Simulation summary

amorphous Al2O3 surface at a coverage of 7.2 F atoms per nm², surface Al atom (bonded to F and 4 O, and to C of the adsorbate; 1.7 Å below the adsorbate-free surface's top heavy atom) beside intact adsorbed Pt(MeCp)Me3, 0.90 nm⁻² coverage / r2SCAN ΔSCF on r2SCAN+rVV10 geometries (remark: its lab check passed, but had no case like this; one small patch, and a learned potential made the glass; the surface is metastable, as it has a lower form; its calibration, in a metal, may not carry over) / core-level Al 2p3/2 binding energy (from the vacuum level of the adsorbate-free surface, calibrated to one measured line) 81.38 eV
wurtzite aluminium nitride in P63mc, pair made of a Sc dopant on an Al site and a native N interstitial, charge 0, spin 1/2, about Cs symmetry, nucleus: Al with 4 N at 1.87 to 1.90 Å, 4.49 Å from the atom with the most spin, mean of 2 alike / r2SCAN on HSE06 geometries (remark: the isotropic part lacks core polarization) / isotropic ²⁷Al hyperfine coupling a 14.2 MHz / axial ²⁷Al hyperfine coupling b (A∥ = a + 2b) 1.43 MHz
amorphous In2O3, O atom (bonded to 4 In; 3.78 Å from the defect) at interstitial H (charge -1; as a hydroxyl; nearest metals In at 2.5 Å, In at 2.6 Å, In at 2.7 Å, In at 2.8 Å and In at 2.9 Å) / HSE06 on r2SCAN geometries (remark: such values missed their lab check; a learned potential made the glass; it may ionize in a larger cell; metals trap two of the electrons, and in HSE06 such forms are almost never as stable as charge +1; includes a lasting rearrangement of the glass) / quadrupole coupling C_Q of ¹⁷O 3.59 MHz
an O vacancy with added N near the interface of amorphous La2O3 on amorphous SiO2, 1.8 Å into the amorphous La2O3 from interface 1 / r2SCAN (remark: one site in one model; a lower electronic state wasn't relaxed; not checked against measurements) / binding energy (positive if bound) relative to a free N atom (charge 0 before and after) 5.99 eV / binding energy (positive if bound) relative to a free N atom (Fermi level at the CBM of amorphous La2O3) 8.39 eV
h-boron nitride, pair made of a Mg dopant on a B site and an O dopant on a N site, at the measured lattice, charge -1, spin 1/2, about Cs symmetry, nucleus: N with 3 B at 1.43 to 1.48 Å, 1.48 Å from the atom with the most spin, mean of 2 alike / HSE06 / isotropic ¹⁴N hyperfine coupling a 10.5 MHz / axial ¹⁴N hyperfine coupling b (A∥ = a + 2b) 1.90 MHz / quadrupole coupling eQVzz/h of ¹⁴N -0.52 MHz / field-gradient asymmetry η 0.69 / net spin on the atom (in its Voronoi cell) 0.045 electrons / net s spin on the atom (in its PAW sphere) 0.003 electrons
amorphous In-Zn oxide (In:Zn = 5:1), O atom (bonded to 4 In at 2.14 to 2.30 Å), defect-free, quenched sample 6 / HSE06 on r2SCAN geometries (remark: such values missed their lab check; a learned potential made the glass) / quadrupole coupling C_Q of ¹⁷O 1.50 MHz
hydroxylated α-cristobalite SiO2(101) (single silanols, 4.9 OH/nm²), band of the O-C stretch of CH3 bonded to O (mixed with the Hf-O stretch of O bonded to C and Hf; the highest in wavenumber of 3 such; one mode per cell) at the reacting site before the step O-Hf(OMe)3* + H2S → O-Hf(OMe)2(SH)* + MeOH (earlier: Hf(OMe)4 monomer binds at O-H and loses OMe as MeOH), cell area 1.6 nm² / r2SCAN+rVV10 (remark: not checked against measurements) / infrared intensity (per cell, field normal to the surface) 160 km/mol
reaction ZrBr4* + AlH3* → AlH3Br* + ZrBr3* on Al-terminated D023-ZrAl3(110) / optB88-vdW//rev-vdW-DF2 (remark: this method puts whole depositions too far uphill) / reaction energy (each species adsorbed separately) 0.71 eV
NbP (niobium monophosphide) in I41md, suspended (112)-oriented film, 1.09 nm in thickness,, asymmetric slab of 10 atomic layers, ordered H adlayer of 3.4 atoms/nm² on the Nb-terminated top surface, T = 300 K, transport along [1-10] / r2SCAN (remark: not checked against measurements; magnetic here, unlike the bulk, perhaps spuriously; functionals differ widely on its moments) / ballistic conductance per width (Fermi level shifted by -0.2 eV) 1.33 G₀/nm / ballistic conductance per width (Fermi level shifted by -0.1 eV) 1.96 G₀/nm / ballistic conductance per width (Fermi level shifted by +0.1 eV) 2.89 G₀/nm / ballistic conductance per width (Fermi level shifted by +0.2 eV) 3.32 G₀/nm
InGaAs2, recoiling Ga atom, CuAu-ordered zinc blende structure, bonded to 4 As, 144-atom cell at 0 K, kicked about 3° off [-1-1-1], 68° from pointing at a bonded neighbour, on a line that passes 2.2 Å from the In atom 3.5 Å ahead, one trajectory after a recoil of 7.57 eV / r2SCAN molecular dynamics / distance of the struck atom from its site (at 58 fs) 2.24 Å / distance of the struck atom from its site (at 91.42 fs) 2.99 Å / distance of the struck atom from its site (at 135.01 fs) 3.53 Å / distance of the struck atom from its site (at 195.01 fs) 3.93 Å / distance of the struck atom from its site (at 292.51 fs) 4.14 Å / distance of the struck atom from its site (at 435.01 fs) 3.75 Å
a single Ga adatom on monolayer 1T-HfS2 / rev-vdW-DF2 (remark: the same calculation in r2SCAN+rVV10 missed its lab check on metal adatoms) / adsorption energy from the free atom (negative if bound) -2.362 eV
Ga-Zn-O in the amorphous phase (Ga:Zn at. ratio 2:1), O atom (bonded to 3 Ga; 3.63 Å from the defect) at interstitial H (charge +1; as a hydroxyl; nearest metals Ga at 2.4 Å, Ga at 2.6 Å, Zn at 2.6 Å, Ga at 2.6 Å and Zn at 3.2 Å) / r2SCAN (remark: such values missed their lab check; a learned potential made the glass; the sign means little, as η is near 1) / quadrupole coupling C_Q of ¹⁷O -4.61 MHz / field-gradient asymmetry η 0.95
Ga-Zn-O in the amorphous phase (Ga:Zn at. ratio 1:5), Ga atom (bonded to 4 O; 2.58 Å from the defect) at interstitial H (charge +1; as a hydroxyl; nearest metals Zn at 2.3 Å, Zn at 2.4 Å, Zn at 2.4 Å, Ga at 2.6 Å and Zn at 3.1 Å) / HSE06 on r2SCAN geometries (remark: such values missed their lab check; a learned potential made the glass; includes a lasting rearrangement of the glass) / quadrupole coupling C_Q of ⁷¹Ga 14.1 MHz
Al8Mo3 in C2/m, pair made of a C interstitial and an Al vacancy, Al vacancy at the 4i site, nearest neighbor Al at 2.68 Å, β = 101° / RPBE (remark: not checked against measurements) / formation energy relative to that of C's most stable site (extreme Al-rich limit, where a native defect costs no energy) 2.22 eV / formation energy relative to that of C's most stable site (extreme Mo-rich limit, where a native defect costs no energy) 1.33 eV / formation energy relative to that of C's most stable site (chemical potentials midway between their two extremes) 1.78 eV
amorphous Si40O70 (SiOₓ, x = 1.75), one NH3 molecule, at rest in the deepest energy well of a single cell, centered 2.4 Å from the closest atom of the undisturbed matrix, with a closest contact of 2.04 Å between N and Si / r2SCAN+rVV10 (remark: the glass is a bond-switching model) / harmonic wavenumber of the guest with the glass held still (highest mode) 3540 cm-1 / harmonic wavenumber of the guest with the glass held still (2nd highest mode) 3530 cm-1 / harmonic wavenumber of the guest with the glass held still (3rd highest mode) 3420 cm-1 / harmonic wavenumber of the guest with the glass held still (4th highest mode) 1630 cm-1 / harmonic wavenumber of the guest with the glass held still (5th highest mode) 1620 cm-1 / harmonic wavenumber of the guest with the glass held still (6th highest mode) 1300 cm-1
zincblende boron monophosphide, Cu dopant on a B site, net charge -2 e / r2SCAN + T-matrix (remark: not checked against measurements) / lowest resonant phonon-scattering frequency (sharp or broad, from the scattering phase shifts) 4.8 THz
(2×1)-reconstructed silicon (100) surface with one chlorine atom bonded to each dimer atom, one impact of a neutral 75 eV Ar atom, impinging along the normal, 0.1 Å off the middle of the widest gap between top atoms, lateral distances 1.90 Å to Si sitting 1.2 Å below the top and 0.15 Å to Si sitting 2.5 Å below the top, 0 K slab, when the force on the projectile peaks / r2SCAN (remark: not checked against measurements; one trajectory, not a mean) / potential energy (relative to the slab at rest and the projectile far away) 34.83 eV
splitting of the B–O bond of B(OH)2-OSi(OH)3 (a molecular model of borosilicate glass) on reaction with HF in water, 1 extra explicit H2O, 1 M etchant, associative mechanism / PBE0-D3(BJ)/SMD//B3LYP-D4 (remark: this method missed its lab check) / Gibbs energy barrier at 25 °C (largest rise from the reactants or any minimum reached first) 68.9 kJ/mol / log10 of the Eyring rate per bond in s⁻¹ (25 °C, 1 mol/L of etchant) 0.7
monoclinic gallium sesquioxide, Nb dopant on a Ga site, on Ga bonded to 6 O at 2.00 Å on average, magnetization 0 μB per cell at charge +2 and 1 μB per cell at charge +1 / HISS (remark: such values missed their lab check) / relaxation energy (charge +2, from the geometry of charge +1) 1.16 eV / Huang Rhys factor (charge +2, from the geometry of charge +1) 22 / effective phonon energy (charge +2, along the +2/+1 configuration coordinate) 46 meV / relaxation energy (charge +1, from the geometry of charge +2) 1.20 eV / Huang Rhys factor (charge +1, from the geometry of charge +2) 23 / effective phonon energy (charge +1, along the +2/+1 configuration coordinate) 46 meV
reactant complex of the gas-phase protolysis Hf(N(CH3)2)3Cp + N2H4 → Hf(N(CH3)2)2(NH2NH)Cp + HN(CH3)2, singlet state / ωB97X-D3(BJ) / Hf-N distance (bond that the reaction breaks) 2.09 Å / Hf-N Mayer bond order (bond that the reaction breaks) 0.93 / H-N distance (bond that the reaction breaks) 1.02 Å / H-N Mayer bond order (bond that the reaction breaks) 0.98 / Hf-N distance (bond that the reaction forms) 2.52 Å / Hf-N Mayer bond order (bond that the reaction forms) 0.36
(111) surface of SrF2, reaction Sr* + 2 F* + HBr(g) → Sr vacancy + SrFBr(g) + HF(g) at a top Sr atom (originally bonded to 7 F), 1.29 nm² surface cell / RPBE//r2SCAN+rVV10 (remark: r2SCAN+rVV10 missed its lab check on which materials etch) / overall reaction energy per atom removed 4.68 eV
additional Cl atom in a-Ta50N32O18, mean over sampled cells, zero-point vibrations neglected / r2SCAN (remark: not checked against measurements; a cell of the glass isn't fully settled; the settled glass's own saddles weren't calculated, which makes the barrier unsure; an unconverged hop may be higher; leaves out a cell with no converged saddle; for H in metallic glasses such barriers are mostly above the measured ones; a learned potential made the glass) / activation energy of permeation (per atom, from Cl2 gas) 3.19 eV
AlGa3P4 in P-43m, Br dopant on a P site, ordered alloy / r2SCAN with HSE06 band edges (remark: a further charge may be stable) / highest stable charge 2 e / lowest stable charge 0.00 e
MeSH adsorbed on bare monoclinic HfO2(-111), coverage 0.76 per nm², reacted: split into CH3S (on Hf) and H (on O), 1 S-H bond opened / RPBE-D3//r2SCAN+rVV10 (remark: not checked against measurements; other products may be lower) / reactive adsorption energy from the gas (negative if exothermic) -1.19 eV
N2TaTi in I41/amd, F interstitial, alternative local-minimum site for F (2 Ti, 1 Ta, 4 N neighbours, host N displaced off lattice), 0.78 Å from the nearest ideal N position / r2SCAN (remark: the real crystal is probably full of vacancies, unlike this ideal one) / Bader charge of F -0.83 e / Bader volume of F 8.6 Å³
aqueous cleavage of the Si-O bond of Si(CH3)2-O in the ring Si(CH3)2O(SiH2O) (a cluster model of a low-k organosilicate) by F⁻, 3 additional explicit water molecules, 1 M etchant, associative mechanism / ωB97M-V/C-PCM//B3LYP-D4 (remark: this method missed its lab check) / Gibbs energy of the first transition state relative to the separated reactants (Si-F forms, 25 °C) 39.4 kJ/mol / Gibbs energy of the intermediate relative to the separated reactants (adduct, 25 °C) 2.4 kJ/mol / Gibbs energy of the second transition state relative to the separated reactants (Si-O breaks, 25 °C) 9.6 kJ/mol / Gibbs energy of the product complex relative to the separated reactants (25 °C) -60.4 kJ/mol
bond cleavage in SiH3CH3* yielding SiH2CH3* and H* on the Co/Si-terminated (100) facet of CoSi decorated with Si adatoms at 13.7 nm⁻², surface cell area 1.17 nm² / r2SCAN+rVV10//rev-vdW-DF2 (remark: the same calculation in rev-vdW-DF2 missed its lab check on clean surfaces' barriers; the slab's lower magnetic state isn't used; it binds differently on the clean surface) / energy of the transition state less that on the clean surface, both relative to the gas 1.51 eV
hexagonal La2O3(0001) hydroxylated to 10.0 OH/nm², reaction O-H* + O-La(C5H5)2* → (O)2La(C5H5)* + CpH (later ligand exchange; following O-H* + LaCp3 → O-La(C5H5)2* + CpH; the grafted La is bonded to one O and two OH of the surface), 1.20 nm² surface cell / transition-state theory on RPBE//r2SCAN+rVV10 (remark: r2SCAN+rVV10 missed its lab check on barriers) / log10 of the rate constant of crossing the barrier in s⁻¹ (100 °C) 1.4 / log10 of the rate constant of crossing the barrier in s⁻¹ (200 °C) 3.8 / log10 of the rate constant of crossing the barrier in s⁻¹ (300 °C) 5.4 / log10 of the rate constant of crossing the barrier in s⁻¹ (400 °C) 6.5
Sr- and Ta-codoped o-ZrO2 (Pca2₁), Sr at 6.25% and Ta at 12.5% of the cation sublattice, zero stress, single Zr26Ta4Sr2O64 SQS, homogeneous polarization switching via the tetragonal phase / PBEsol (remark: not checked against measurements; probably an upper bound; the tetragonal structure is distorted) / switching barrier 29.1 meV per formula unit
Mo(110) with no preadsorbed species, band of the Si-Cl stretch of Cl bonded to Si (mixed with the symmetric Mo-Si stretch of Si bonded to Cl and three Mo; one mode per cell) at the reacting site after the step SiH2Cl2 → SiH2Cl* + Cl*, cell area 1.1 nm² / rev-vdW-DF2 (remark: such values missed their lab check in r2SCAN+rVV10; the product may have lower forms) / harmonic wavenumber 564 cm-1
Al(111) with no preadsorbed species, band of the skeletal bend at C bonded to Mo and O (mixed with the skeletal bend at Mo bonded to three Al and five C; the 3rd highest in wavenumber of 4 such; 2 modes per cell) at the reacting site after the step Mo(CO)6 → Mo(CO)5* + CO*, cell area 1.1 nm² / r2SCAN+rVV10 (remark: not checked against measurements; the product may have lower forms) / infrared intensity (per cell, field normal to the surface) 0.0 km/mol
In-Zn-O in the amorphous phase (In:Zn at. ratio 2:1), O atom (bonded to 4 In; 3.50 Å from the defect) at interstitial H (charge -1; as H on metal; nearest metals In at 1.9 Å, In at 2.0 Å, Zn at 2.5 Å, Zn at 2.8 Å and In at 3.0 Å) / r2SCAN (remark: such values missed their lab check; a learned potential made the glass; usually not the lowest form at this charge) / quadrupole coupling C_Q of ¹⁷O 1.33 MHz / field-gradient asymmetry η 0.81